compound & case & method & remark & result \\
\hline
interstitial H in the HfO$_2$/Si(001) interface region & 0.1 Å into the amorphous HfO2 from interface 2, the lower (001) face of Si against HfO2, bonded to 2 Si at charge +1, bonded to 1 Si at charge -1 & TASK & one site in one model; the same calculation in HSE06 missed its lab check & transition level above valence band of Si (+1/-1) 0.13 eV \\
an O vacancy near the interface of SiO2 on Si(110) & 3.4 Å into the amorphous SiO2 from interface 2, at a site bonded to 2 Si & HISS & one site in one model; its rebonding leaves an atom further out short of a bond; the same calculation in HSE06 missed its lab check & transition level above valence band of Si (+2/0) 0.00 eV \\
an O vacancy with added OH near the interface of Si4O5N2 on Si(001) & 0.3 Å into the amorphous Si4O5N2 from interface 1 & hybrid DFT (HSE06) & one site in one model; a lower structure may be missing; its depth differs with its charge; this method missed its lab check & transition level above valence band of Si (0/-1) 0.92 eV \\
a Si vacancy near the interface of HfO2/SiO2 on Si(110) & 4.4 Å into the Si from interface 1, the upper (110) face of Si against SiO2, at a site bonded to 4 Si & hybrid DFT (HSE06) & one site in one model; a nearby site is lower; a lower state of another sort isn't counted; this method missed its lab check & transition level above valence band of Si (0/-1) 0.74 eV; transition level below conduction band of Si (0/-1) 0.39 eV; transition level above valence band of amorphous SiO2 (0/-1) 4.29 eV; transition level below conduction band of amorphous SiO2 (0/-1) 3.19 eV; transition level above valence band of amorphous HfO2 (0/-1) 3.60 eV; transition level below conduction band of amorphous HfO2 (0/-1) 1.95 eV \\